Computed values

Calculations on monoclinic Ni₂CrSe₄ (nickel chromium selenide) (C2/m) with r2SCAN meta-GGA yield a magnetic moment per atom of 0.00 μB/atom.

Calculations on orthorhombic TaMn₂B₄ (tantalum manganese boride) (Immm) with r2SCAN meta-GGA yield a magnetic moment per atom of 0.67 μB/atom.

With GGA-PBEsol, we obtain for orthorhombic Sc₇Ru₂Te₂ (scandium ruthenium telluride) (Imm2) a magnetic moment per atom of 0.00 μB/atom.

With r2SCAN+U, we obtain for SmCrO3 (Pnma) (remark: 4f moments left out) a magnetic moment per atom of 0.00 μB/atom.

With HSE06 hybrid DFT, we obtain for tetragonal MgZr₄O₉ (magnesium zirconium oxide) (P4/n) a magnetic moment per atom of 0.00 μB/atom.

With r2SCAN meta-GGA, we obtain for hexagonal C₃SiV₄ (P6₃/mmc) a magnetic moment per atom of 0.00 μB/atom.

With r2SCAN meta-GGA, we obtain for Sc3RuSi3 (C2/m) a magnetic moment per atom of 0.00 μB/atom.

With r2SCAN meta-GGA, we obtain for Cu2MgGeSe4 (Pmn21) a magnetic moment per atom of 0.00 μB/atom.

With r2SCAN+rVV10, we obtain for hexagonal Ba₃O₉Te₂ (P6₃/mmc) a magnetic moment per atom of 0.00 μB/atom.

Calculations on tetragonal PPd₅Sb (P4/mmm) with r2SCAN meta-GGA yield a magnetic moment per atom of 0.00 μB/atom.

With GGA-PBEsol, we obtain for Li2Ti3O6 (Fddd) a magnetic moment per atom of 0.00 μB/atom.

With r2SCAN+rVV10, we obtain for InSbS2 (R-3m) a magnetic moment per atom of 0.00 μB/atom.

Calculations on hexagonal AsGaOSr (P6₃mc) with r2SCAN meta-GGA yield a magnetic moment per atom of 0.00 μB/atom.

Calculations on Hf3Sn (I4/mmm) with r2SCAN meta-GGA yield a magnetic moment per atom of 0.00 μB/atom.

With r2SCAN meta-GGA, we obtain for tetragonal Sr₂Nb₅O₉ (strontium niobium oxide) (P4/mmm) a magnetic moment per atom of 0.00 μB/atom.

With r2SCAN meta-GGA, we obtain for monoclinic NOTi₄ (P2/m) a magnetic moment per atom of 0.00 μB/atom.

Calculations on tetragonal intermetallic Hf₂CoIn (P4/mmm) with GGA-PBEsol (remark: the magnetic order is undecided) yield a magnetic moment per atom of 0.20 μB/atom.

With r2SCAN+rVV10, we obtain for cubic GeNPr₃ (Pm3̄m) (remark: 4f moments left out) a magnetic moment per atom of 0.00 μB/atom.

Calculations on Ti4C3S (P63/mmc) with r2SCAN meta-GGA yield a magnetic moment per atom of 0.00 μB/atom.

Calculations on rhombohedral AsBrCa₂ (R3̄m) with r2SCAN+rVV10 yield a magnetic moment per atom of 0.00 μB/atom.

Calculations on CeCr(BO3)2 (R-3) with r2SCAN+U yield a magnetic moment per atom of 0.40 μB/atom.

Calculations on cubic intermetallic ScCo₂ (Fd3̄m) with r2SCAN meta-GGA yield a magnetic moment per atom of 0.70 μB/atom.

With r2SCAN meta-GGA, we obtain for orthorhombic La₃Bi₂Se (lanthanum bismuth selenide) (Immm) a magnetic moment per atom of 0.00 μB/atom.

With r2SCAN meta-GGA, we obtain for orthorhombic CuZn₂InS₄ (copper zinc indium sulfide) (Pmn2₁) a magnetic moment per atom of 0.00 μB/atom.